compound & space group & system & functional & cell parameter a [Å] & cell length c [Å] & ⟨dNN⟩ (dopant site, 12-fold coordination) [Å] & relative change in volume per atom [%] \\
\hline
RhPtCu6 intermetallic & P4/mmm & palladium substitutional on rhodium, 1 in 4 & r2SCAN & 3.671 & 7.331 & 2.596 & 0.276 \\